Calculated properties

Calculations on the reaction cyclo[C(CH3)CH2CH2CH2CH2CH2]* → cyclo[C(CH3)CH2CH2CH2CH2CH]* + H* on Mo(110) with harmonic transition-state theory on rev-vdW-DF2 (remark: this method missed its lab check on barriers) yield a base-10 logarithm of the forward reaction rate constant in s⁻¹ at 200 °C of 12.0, a base-10 logarithm of the forward reaction rate constant in s⁻¹ at 300 °C of 12.2, a base-10 logarithm of the forward reaction rate constant in s⁻¹ at 400 °C of 12.4 and a log10 kb (s⁻¹ per site, unit coverages) at 300 °C of 4.6. Calculations on Al(CH3)Cl(a) → AlCl(a) + CH3(a) on the rhodium (111) surface with harmonic transition-state theory on optB88-vdW//rev-vdW-DF2 (remark: the same calculation in rev-vdW-DF2 missed its lab check on barriers) yield a base-10 logarithm of the forward reaction rate constant in s⁻¹ at 200 °C of 10.4, a base-10 logarithm of the forward reaction rate constant in s⁻¹ at 300 °C of 10.8, a base-10 logarithm of the forward reaction rate constant in s⁻¹ at 400 °C of 11.0 and a log10 kb (s⁻¹ per site, unit coverages) at 300 °C of 11.0. With harmonic transition-state theory on rev-vdW-DF2, we obtain for the reaction C2H4* → CH2CH* + H* on Al-terminated Al3Ti(110) (remark: this method missed its lab check on barriers) a base-10 logarithm of the forward reaction rate constant in s⁻¹ at 200 °C of 5.3, a base-10 logarithm of the forward reaction rate constant in s⁻¹ at 300 °C of 6.7, a base-10 logarithm of the forward reaction rate constant in s⁻¹ at 400 °C of 7.7, a log10 kb (s⁻¹ per site, unit coverages) at 300 °C of 6.6 and a log10 γ at 300 °C, γ = reaction probability per gas-surface collision of -6.2. With harmonic transition-state theory on r2SCAN+rVV10//rev-vdW-DF2, we obtain for the reaction SiH3I(a) → SiH2I(a) + H(a) on IrSi(011), Si termination, b < a < c axis convention (remark: the same calculation in rev-vdW-DF2 missed its lab check on barriers; the saddle has no imaginary mode on a rigid slab; it probably has a faster way to split; the saddle is mainly another motion than the bond's breaking) a base-10 logarithm of the forward reaction rate constant in s⁻¹ at 200 °C of 12.2, a base-10 logarithm of the forward reaction rate constant in s⁻¹ at 300 °C of 12.2, a base-10 logarithm of the forward reaction rate constant in s⁻¹ at 400 °C of 12.2, a log10 kb (s⁻¹ per site, unit coverages) at 300 °C of -4.9 and a log10 γ at 300 °C, γ = reaction probability per gas-surface collision of 0.0.